Computed values

According to r²SCAN, an O atom (bonded to 1 Ga and 2 Zn; to 1 Ga and 3 Zn without the defect; 3.59 Å from the defect) at interstitial H (charge -1; as H on metal; nearest metals Zn at 1.6 Å, Zn at 1.7 Å, In at 2.3 Å, Ga at 3.3 Å and Zn at 3.5 Å) in amorphous InGaZnO4 of low density (5.53 g/cm³) (remark: not checked against measurements; a learned potential made the glass; usually not the lowest form at this charge; without the cell's charged background, about 0.2 eV higher per unit of positive charge; with the core hole its sign may differ) has an initial-state O 1s core-level binding energy shift relative to the O average in the defect-free film of -0.81 eV and an initial-state contribution to the O 1s binding energy shift, referenced to the same atom with no defect present of -0.34 eV.